Relaxed structures from a DFT study of Al on Zn's site at the threading screw (c-type) dislocation in ZnO (P63mc)

They can include metastable forms and reference structures, such as a clean host or a free molecule. Learned potentials proposed many of the starting structures, and made any amorphous part.

Carriers that the clean core traps (336 O and 336 Zn atoms, charge +2, net moment 1.8 μB), relaxed in r2SCAN:
672
Lattice="17.7143 -19.567 2.6031 20.9673 19.567 -2.603 0 0 10.4225" pbc="T T T"
O 27.647 12.125 -1.489
O 18.046 12.107 -1.398
O 16.451 14.875 -1.388
O 21.231 12.128 -1.267
O 24.444 12.13 -1.298
O 19.613 14.963 -1.16
Zn 14.757 10.24 -1.064
O 22.834 14.954 -1.103
Zn 16.398 7.48 -0.854
Zn 27.696 10.243 -0.912
Zn 16.379 12.987 -0.855
Zn 26.089 7.434 -0.777
Zn 18.006 10.238 -0.792
O 21.212 17.767 -0.838
Zn 19.615 7.438 -0.669
Zn 21.229 10.247 -0.678
Zn 24.464 10.246 -0.717
Zn 26.085 13.044 -0.704
Zn 17.996 4.652 -0.578
Zn 22.855 7.443 -0.643
Zn 22.843 13.046 -0.597
Zn 19.606 13.056 -0.648
Zn 24.495 4.639 -0.534
Zn 21.239 4.653 -0.479
Zn 17.963 15.849 -0.549
Zn 21.215 15.84 -0.405
Zn 19.632 1.879 -0.232
Zn 22.878 1.873 -0.223
O 5.12 4.651 -0.108
O 32.289 1.889 0.012
Zn 24.445 -0.893 0.131
Zn 1.861 0.903 0.095
Zn 5.104 0.893 0.098
Zn 37.285 0.897 0.138
O 8.3 4.77 0.092
Zn 14.609 -0.887 0.197
Zn 8.305 0.848 0.201
O 9.766 2.127 0.183
O 34.026 4.656 0.229
Zn 27.644 -0.847 0.259
Zn 33.944 0.89 0.253
O 9.991 7.454 0.424
Zn 16.351 -3.662 0.525
Zn 6.719 3.667 0.505
O 11.457 -4.639 0.626
Zn 26.054 -3.667 0.557
O 11.643 4.642 0.613
O 11.597 10.255 0.569
O 30.976 -4.646 0.696
O 30.804 4.648 0.712
Zn 30.867 -1.547 0.83
Zn 11.536 1.543 0.764
O 13.215 7.462 0.791
Zn 27.605 -6.578 0.949
Zn 13.133 -3.589 0.868
Zn 32.479 3.591 0.941
Zn 9.823 3.924 0.936
Zn 8.277 6.577 0.861
O 29.24 7.449 0.92
O 14.811 10.273 0.917
Zn 29.155 -3.929 1.008
O 8.278 -4.611 1.097
O 13.439 1.995 1.095
O 14.834 4.693 1.142
O 16.427 7.468 1.125
O 27.629 10.247 1.066
O 16.398 13.11 1.119
Zn 11.564 -6.497 1.247
O 32.771 -1.994 1.162
O 9.953 -1.715 1.211
O 27.627 4.616 1.173
Zn 11.539 6.526 1.224
O 26.029 7.439 1.2
O 18.02 10.283 1.185
Zn 30.868 -6.523 1.328
O 29.296 1.72 1.281
O 19.614 7.439 1.31
O 22.827 7.443 1.337
O 21.22 10.272 1.301
O 24.427 10.273 1.261
O 19.612 13.107 1.33
O 26.034 13.093 1.277
Zn 9.948 -9.32 1.384
O 5.094 -4.613 1.405
O 17.996 4.609 1.402
O 24.442 4.615 1.449
Zn 30.916 6.498 1.355
Zn 13.141 9.336 1.388
O 22.821 13.091 1.381
O 17.985 15.927 1.429
Zn 9.97 -3.695 1.518
O 21.217 4.616 1.502
Zn 29.299 9.315 1.54
Zn 8.345 -6.512 1.617
O 6.705 -1.809 1.585
O 26.051 1.812 1.635
Zn 29.318 3.699 1.595
Zn 14.737 12.136 1.55
O 21.206 15.899 1.573
Zn 32.483 -3.829 1.741
O 3.487 -1.806 1.74
O 35.687 -1.765 1.717
O 16.354 1.769 1.669
O 19.593 1.804 1.749
Zn 13.148 3.832 1.665
Zn 27.692 6.512 1.712
Zn 14.758 6.586 1.658
Zn 16.369 9.348 1.705
O 22.835 1.808 1.759
Zn 26.06 9.31 1.802
Zn 17.971 12.144 1.833
Zn 27.66 12.083 1.75
Zn 16.309 14.962 1.807
Zn 17.977 6.519 1.904
Zn 19.597 9.324 1.889
Zn 22.832 9.325 1.926
Zn 24.446 12.124 1.933
Zn 6.75 -3.742 2.007
Zn 16.34 3.724 2
Zn 21.217 6.524 2.008
Zn 24.455 6.522 1.954
Zn 21.204 12.128 1.963
O 17.929 -0.993 2.088
O 21.205 -0.982 2.079
O 24.469 -0.985 2.119
O 1.86 0.984 2.078
O 5.128 0.986 2.086
O 37.267 0.998 2.121
Zn 26.093 3.744 2.065
Zn 19.563 14.935 2.074
Zn 22.82 14.915 2.126
Zn 3.498 -3.733 2.171
O 14.567 -1.044 2.229
O 8.354 1.01 2.202
Zn 19.59 3.733 2.179
Zn 22.839 3.734 2.194
O 27.691 -1.007 2.258
Zn 8.253 -0.928 2.287
Zn 11.053 -0.646 2.27
Zn 30.396 0.648 2.336
Zn 27.596 0.932 2.346
Zn 14.638 0.961 2.296
O 33.906 1.048 2.285
O 19.578 -14.916 2.437
O 19.579 -3.754 2.367
O 22.834 -3.753 2.39
Zn 5.112 -0.956 2.443
Zn 33.974 -0.957 2.357
Zn 21.18 17.698 2.384
O 16.309 -14.919 2.529
O 16.325 -3.752 2.504
O 26.086 -3.755 2.548
Zn 1.872 -0.947 2.488
Zn 37.305 -0.941 2.491
Zn 17.966 0.946 2.458
Zn 21.213 0.949 2.489
Zn 24.453 0.956 2.477
O 6.749 3.756 2.496
O 17.957 -12.134 2.629
O 21.205 -12.122 2.601
O 19.585 -9.328 2.638
O 17.966 -6.53 2.61
O 21.205 -6.53 2.556
O 24.423 -12.084 2.724
O 22.819 -9.311 2.673
O 24.456 -6.536 2.659
O 11.538 1.117 2.7
O 14.714 -12.115 2.818
O 16.35 -9.339 2.755
O 14.725 -6.57 2.819
Zn 19.573 -1.831 2.8
Zn 22.826 -1.829 2.822
O 30.867 -1.118 2.763
Zn 3.49 1.828 2.804
O 8.348 6.565 2.838
O 26.072 -9.339 2.865
O 27.678 -6.563 2.926
O 13.081 -3.792 2.856
Zn 16.3 -1.808 2.858
Zn 6.711 1.827 2.917
Zn 35.643 1.81 2.906
O 9.949 3.847 2.887
O 32.428 3.795 2.93
Zn 17.961 -15.882 3.011
Zn 21.198 -15.887 2.993
O 13.101 -9.318 3.019
O 29.279 -3.848 2.959
Zn 26.046 -1.825 2.964
O 9.99 9.316 3.022
O 11.468 -12.113 3.129
Zn 17.977 -4.625 3.122
Zn 21.201 -4.626 3.064
Zn 5.095 4.632 3.113
Zn 14.728 -15.903 3.182
Zn 19.589 -13.086 3.182
Zn 22.805 -13.085 3.232
Zn 19.596 -7.447 3.228
O 11.49 -6.505 3.228
Zn 24.427 -4.629 3.153
Zn 9.814 1.92 3.229
O 11.601 6.494 3.206
Zn 16.362 -13.09 3.286
Zn 17.99 -10.279 3.3
Zn 21.2 -10.265 3.264
Zn 22.807 -7.431 3.258
O 30.926 -6.495 3.31
Zn 14.778 -4.674 3.322
Zn 29.145 -1.92 3.292
O 30.846 6.51 3.336
Zn 24.398 -10.236 3.389
O 9.881 -9.309 3.363
Zn 16.394 -7.463 3.351
Zn 26.008 -7.462 3.449
Zn 13.199 -1.932 3.417
Zn 8.25 4.682 3.399
Zn 34.128 4.672 3.395
O 13.207 9.291 3.367
Zn 13.142 -13.072 3.537
Zn 14.768 -10.26 3.487
Zn 27.578 -4.677 3.47
O 9.77 -3.832 3.489
Zn 32.544 1.934 3.484
O 29.244 9.317 3.52
O 14.816 12.109 3.527
Zn 27.642 -10.242 3.647
Zn 13.166 -7.452 3.649
O 8.248 -6.544 3.597
O 13.141 3.586 3.632
O 29.125 3.833 3.567
O 14.79 6.457 3.632
Zn 9.924 7.448 3.642
O 32.467 -3.583 3.707
O 27.607 6.549 3.693
O 16.411 9.286 3.682
O 27.628 12.112 3.729
Zn 11.551 -10.263 3.796
Zn 29.247 -7.435 3.757
Zn 11.546 -4.625 3.824
O 26.02 9.324 3.781
Zn 11.541 10.257 3.804
O 18.021 12.117 3.809
O 16.428 14.948 3.78
Zn 30.804 -4.637 3.948
Zn 11.475 4.643 3.866
Zn 30.899 4.625 3.911
O 18.003 6.463 3.882
O 24.424 6.477 3.936
O 19.62 9.292 3.867
O 22.827 9.304 3.906
O 21.224 12.127 3.943
O 24.435 12.145 3.912
Zn 9.947 -7.455 4.014
O 6.676 -3.646 3.997
O 11.352 -1.366 3.985
O 16.374 3.644 3.978
O 21.218 6.479 3.987
Zn 13.125 7.441 4.038
O 30.704 1.354 4.056
O 26.03 3.647 4.055
Zn 29.304 7.45 4.135
Zn 14.752 10.243 4.149
O 19.611 14.951 4.057
O 22.836 14.958 4.107
O 3.459 -3.671 4.151
O 19.595 3.673 4.157
O 22.815 3.671 4.173
O 8.183 -0.796 4.267
O 14.614 0.84 4.296
O 27.534 0.794 4.327
Zn 14.693 4.611 4.337
Zn 27.683 10.232 4.307
Zn 16.362 13.052 4.32
Zn 8.268 -4.762 4.375
Zn 9.561 -2.142 4.362
Zn 32.106 -1.725 4.422
O 5.054 -0.876 4.422
O 33.94 -0.832 4.357
O 17.94 0.888 4.435
Zn 12.78 1.731 4.354
Zn 28.912 2.138 4.428
Zn 16.354 7.433 4.353
Zn 26.043 7.479 4.441
Zn 17.98 10.241 4.408
O 21.219 17.762 4.366
O 1.839 -0.888 4.467
O 37.268 -0.882 4.468
O 21.191 0.89 4.468
O 24.406 0.875 4.456
Zn 27.62 4.758 4.451
Zn 19.588 7.439 4.537
Zn 21.213 10.246 4.532
Zn 24.444 10.265 4.495
Zn 26.077 13.056 4.508
Zn 5.095 -4.652 4.63
Zn 17.945 4.638 4.635
Zn 22.829 7.45 4.57
Zn 19.594 13.043 4.561
Zn 22.832 13.051 4.614
Zn 21.203 4.655 4.731
Zn 24.443 4.652 4.676
Zn 17.961 15.826 4.672
O 16.353 -1.873 4.846
O 19.602 -1.875 4.782
O 22.867 -1.878 4.804
Zn 35.582 -1.848 4.849
O 3.518 1.875 4.786
Zn 16.25 1.855 4.801
Zn 21.214 15.836 4.8
Zn 6.668 -1.872 4.904
O 26.162 -1.867 4.949
O 6.816 1.862 4.902
O 35.687 1.882 4.894
O 17.955 -15.808 4.991
O 21.21 -15.815 4.974
O 21.227 -4.649 5.045
Zn 3.459 -1.877 4.977
Zn 19.56 1.874 4.97
Zn 22.806 1.877 4.996
Zn 26.015 1.871 4.956
O 17.971 -4.647 5.102
O 24.496 -4.648 5.137
O 5.152 4.642 5.096
O 14.701 -15.812 5.161
O 19.595 -13.035 5.16
O 22.835 -13.03 5.213
O 21.219 -10.236 5.244
O 19.6 -7.443 5.207
O 22.848 -7.432 5.238
O 29.484 -1.891 5.22
O 10.142 1.882 5.157
O 16.344 -13.035 5.266
O 17.985 -10.256 5.278
O 16.383 -7.481 5.328
O 14.791 -4.766 5.302
Zn 17.987 -0.89 5.31
Zn 21.23 -0.901 5.307
Zn 24.487 -0.896 5.349
Zn 1.885 0.903 5.306
Zn 5.144 0.894 5.315
Zn 37.326 0.896 5.343
Zn 17.95 -17.732 5.421
O 24.454 -10.226 5.366
O 26.091 -7.452 5.425
O 27.746 -4.658 5.439
O 13.327 -2.122 5.395
Zn 14.786 -0.844 5.412
Zn 8.487 0.888 5.405
O 8.408 4.649 5.368
O 34.134 4.782 5.376
O 13.108 -12.996 5.513
O 14.732 -10.227 5.465
Zn 27.829 -0.891 5.465
Zn 34.125 0.852 5.472
O 32.67 2.139 5.461
O 13.101 -7.449 5.632
Zn 19.607 -3.677 5.601
Zn 22.844 -3.683 5.618
O 10.005 7.442 5.622
Zn 19.588 -14.939 5.668
O 29.338 -7.459 5.737
Zn 16.372 -3.664 5.715
Zn 6.74 3.662 5.736
Zn 16.359 -14.943 5.767
Zn 21.202 -12.117 5.833
O 11.493 -10.249 5.778
Zn 17.999 -6.48 5.836
Zn 21.214 -6.479 5.79
O 11.449 -4.635 5.822
Zn 26.077 -3.665 5.79
O 11.633 4.641 5.839
O 11.599 10.244 5.783
Zn 17.991 -12.136 5.863
Zn 19.601 -9.301 5.87
Zn 22.811 -9.285 5.911
Zn 24.443 -6.476 5.895
O 30.968 -4.651 5.921
O 30.795 4.653 5.909
Zn 14.781 -12.11 6.038
Zn 24.397 -12.096 5.971
Zn 16.403 -9.331 5.989
O 9.877 -7.452 5.997
Zn 11.557 -1.54 5.976
Zn 30.906 1.55 6.045
O 13.203 7.439 6.014
Zn 26.038 -9.307 6.097
Zn 14.814 -6.576 6.069
Zn 27.663 -6.497 6.146
Zn 13.268 -3.921 6.146
Zn 9.957 3.588 6.078
Zn 8.332 6.493 6.057
O 29.23 7.478 6.118
O 14.81 10.247 6.127
Zn 13.164 -9.322 6.248
Zn 29.293 -3.592 6.15
Zn 32.615 3.934 6.222
O 9.654 -1.987 6.306
O 14.812 4.61 6.31
O 16.412 7.435 6.329
O 27.643 10.29 6.287
O 16.449 13.016 6.3
Zn 11.558 -12.124 6.37
Zn 11.553 -6.521 6.431
O 8.256 -4.685 6.351
O 13.136 1.717 6.425
O 29.002 1.996 6.373
O 27.606 4.699 6.427
O 26.018 7.476 6.42
O 18.03 10.236 6.386
O 32.47 -1.72 6.491
Zn 11.524 6.497 6.46
Zn 30.903 6.531 6.541
O 19.62 7.426 6.517
O 22.831 7.442 6.549
O 21.228 10.265 6.512
O 24.43 10.287 6.474
O 19.629 13.089 6.542
O 26.052 13.11 6.488
Zn 9.951 -9.326 6.592
Zn 30.856 -6.501 6.566
O 5.093 -4.601 6.611
O 17.997 4.612 6.618
Zn 13.141 9.315 6.597
O 22.836 13.094 6.593
Zn 13.119 3.696 6.731
O 21.226 4.612 6.712
O 24.446 4.611 6.656
Zn 14.754 12.113 6.742
O 18.026 15.92 6.662
Zn 32.453 -3.698 6.804
O 35.716 -1.81 6.845
O 16.385 1.811 6.797
Zn 14.745 6.51 6.831
Zn 29.307 9.34 6.753
O 21.24 15.898 6.78
Zn 8.333 -6.579 6.865
Zn 9.941 -3.827 6.874
O 6.736 -1.764 6.878
O 26.085 1.769 6.929
Zn 16.368 9.316 6.905
O 3.495 -1.799 6.959
O 19.604 1.808 6.953
O 22.846 1.802 6.978
Zn 29.289 3.833 6.952
Zn 27.683 6.588 6.96
Zn 26.071 9.35 7.022
Zn 18.013 12.082 7.046
Zn 17.977 6.521 7.113
Zn 19.613 9.305 7.101
Zn 22.844 9.323 7.138
Zn 24.467 12.139 7.145
Zn 16.439 14.807 7.058
Zn 6.75 -3.719 7.209
Zn 16.34 3.743 7.221
Zn 21.224 6.518 7.22
Zn 24.46 6.519 7.167
Zn 21.228 12.12 7.176
O 17.964 -0.983 7.299
O 21.231 -0.981 7.29
O 24.505 -0.996 7.332
O 1.883 0.984 7.29
O 5.16 0.998 7.299
O 37.3 0.987 7.331
Zn 26.096 3.724 7.267
Zn 19.614 14.915 7.282
Zn 22.854 14.917 7.338
O 17.968 -17.686 7.403
Zn 3.498 -3.728 7.388
O 14.736 -1.008 7.413
O 8.525 1.05 7.438
Zn 19.595 3.734 7.385
Zn 22.847 3.73 7.411
Zn 8.45 -0.956 7.505
O 27.866 -1.048 7.495
Zn 31.371 -0.649 7.548
Zn 12.035 0.648 7.482
Zn 14.837 0.93 7.499
O 34.076 1.007 7.471
O 19.599 -14.917 7.649
O 22.852 -3.759 7.598
O 19.599 -3.749 7.581
Zn 34.167 -0.933 7.554
Zn 27.797 0.96 7.566
Zn 21.25 17.692 7.603
O 16.34 -14.911 7.748
O 16.343 -3.752 7.706
Zn 37.315 -0.954 7.687
Zn 1.875 -0.947 7.699
Zn 5.123 -0.943 7.667
Zn 21.22 0.949 7.701
Zn 24.468 0.944 7.703
Zn 17.979 0.958 7.655
O 6.764 3.755 7.715
O 17.976 -12.129 7.842
O 21.225 -12.128 7.813
O 19.598 -9.329 7.85
O 17.979 -6.53 7.818
O 21.218 -6.535 7.768
O 26.104 -3.756 7.768
O 24.465 -12.128 7.946
O 22.838 -9.326 7.888
O 24.465 -6.535 7.873
O 11.552 -1.114 7.915
O 14.756 -12.069 8.017
O 16.369 -9.323 7.967
O 14.747 -6.558 8.046
Zn 19.602 -1.827 8.016
Zn 22.855 -1.834 8.028
O 30.899 1.116 7.979
Zn 3.515 1.833 8.011
O 8.362 6.569 8.032
O 26.079 -9.346 8.073
O 27.698 -6.574 8.12
O 13.143 -3.842 8.097
O 29.344 -3.797 8.14
Zn 16.38 -1.824 8.128
Zn 26.128 -1.809 8.116
Zn 6.79 1.81 8.068
O 10.01 3.793 8.068
Zn 17.983 -15.884 8.224
Zn 21.22 -15.887 8.203
O 13.107 -9.305 8.229
Zn 35.722 1.826 8.176
O 32.49 3.849 8.173
O 9.984 9.312 8.234
Zn 17.999 -4.627 8.323
Zn 21.22 -4.63 8.275
Zn 5.109 4.622 8.334
Zn 14.748 -15.897 8.373
Zn 19.605 -13.087 8.394
Zn 22.823 -13.095 8.447
O 11.482 -12.096 8.354
Zn 19.607 -7.448 8.439
O 11.491 -6.487 8.414
Zn 24.446 -4.626 8.374
Zn 13.275 -1.917 8.443
O 11.599 6.505 8.442
Zn 16.377 -13.081 8.493
Zn 18.002 -10.276 8.515
Zn 21.212 -10.27 8.476
Zn 22.821 -7.442 8.468
O 30.926 -6.512 8.546
Zn 32.622 1.921 8.505
Zn 8.311 4.672 8.534
O 30.845 6.499 8.523
Zn 24.42 -10.267 8.593
O 9.885 -9.281 8.573
Zn 16.415 -7.457 8.578
Zn 26.025 -7.463 8.645
Zn 14.842 -4.678 8.609
Zn 27.644 -4.674 8.604
Zn 9.89 1.933 8.629
O 13.208 9.305 8.577
Zn 14.785 -10.226 8.703
Zn 29.223 -1.936 8.694
O 13.321 3.834 8.702
Zn 34.191 4.681 8.682
O 29.249 9.302 8.732
O 14.828 12.102 8.725
Zn 13.197 -12.984 8.766
Zn 13.168 -7.438 8.85
O 8.3 -6.451 8.84
O 32.648 -3.835 8.775
O 9.949 -3.581 8.842
O 14.841 6.544 8.812
Zn 27.643 -10.26 8.855
O 29.301 3.587 8.919
O 27.659 6.462 8.934
Zn 9.921 7.446 8.863
O 16.431 9.318 8.886
Zn 11.553 -10.238 9.011
Zn 29.248 -7.447 8.977
Zn 11.543 4.624 9.037
O 26.044 9.296 8.998
Zn 11.536 10.247 9.012
Zn 11.615 -4.638 9.076
Zn 30.874 -4.625 9.12
O 18.024 6.474 9.095
O 24.447 6.467 9.145
O 19.637 9.288 9.081
O 22.839 9.299 9.117
Zn 9.966 -7.432 9.246
O 6.716 -3.639 9.187
O 11.739 1.367 9.199
O 16.414 3.647 9.211
O 26.071 3.644 9.245
Zn 30.965 4.642 9.161
O 21.239 6.476 9.199
Zn 13.141 7.451 9.23
O 31.068 -1.362 9.266
O 3.493 -3.669 9.366
O 19.632 3.672 9.365
O 22.852 3.671 9.389
Zn 29.32 7.439 9.366
Zn 8.396 -4.606 9.546
O 8.472 -0.834 9.506
O 34.236 -0.795 9.535
O 14.909 0.796 9.479
Zn 6.736 -7.424 9.56
Zn 32.862 -2.142 9.641
Zn 10.301 -1.729 9.565
O 5.149 -0.884 9.645
O 27.824 0.834 9.566
O 18.036 0.878 9.635
Zn 29.653 1.732 9.635
Zn 13.531 2.143 9.574
Zn 27.747 4.612 9.623
Zn 14.821 4.761 9.589
O 1.897 -0.887 9.678
O 37.363 -0.873 9.667
O 21.251 0.89 9.68
O 24.502 0.884 9.68
Zn 5.145 -4.633 9.844
Zn 6.839 -1.852 10.01
O 19.573 -1.873 9.998
O 22.836 -1.88 10.011
O 3.489 1.878 9.994
O 16.277 -1.86 10.113
O 26.083 -1.88 10.104
O 6.739 1.878 10.057
Zn 16.422 1.873 10.118
Zn 26.187 1.853 10.061
O 17.967 -15.811 10.205
O 21.221 -15.811 10.183
Zn 3.53 -1.871 10.18
Zn 35.756 -1.869 10.166
O 35.609 1.865 10.161
O 17.94 -4.641 10.306
O 21.205 -4.649 10.256
O 14.716 -15.811 10.364
O 19.591 -13.031 10.373
O 22.831 -13.04 10.425
O 19.58 -7.437 10.419
O 22.828 -7.438 10.447
O 24.463 -4.655 10.355
O 12.956 -1.882 10.37
O 16.345 -13.026 10.474
O 17.968 -10.239 10.493
O 21.208 -10.238 10.455
Zn 17.948 -0.892 10.527
Zn 21.206 -0.901 10.518
Zn 17.976 -17.735 10.636
O 24.437 -10.243 10.569
O 26.048 -7.495 10.624
O 16.34 -7.437 10.553
O 27.636 -4.778 10.585
O 14.684 -4.648 10.578
O 13.125 -13 10.742
O 14.727 -10.219 10.681
O 29.1 -2.135 10.671
O 13.085 -7.441 10.83
Zn 19.585 -3.679 10.81
Zn 22.821 -3.682 10.831
Zn 19.599 -14.935 10.879
Zn 16.375 -14.933 10.968
Zn 21.203 -12.119 11.044
O 11.491 -10.246 10.989
O 29.321 -7.461 10.96
Zn 21.2 -6.48 11
Zn 17.99 -12.123 11.073
Zn 19.594 -9.297 11.082
Zn 22.804 -9.291 11.117
Zn 17.983 -6.472 11.055
Zn 24.425 -6.484 11.099
Zn 24.403 -12.116 11.169
Zn 16.387 -9.298 11.202
O 9.886 -7.442 11.223
Zn 14.793 -12.095 11.264
Zn 26.017 -9.338 11.308
Zn 14.758 -6.494 11.267
Zn 13.159 -9.305 11.462
Zn 11.555 -12.123 11.571
O 17.938 -17.688 12.619
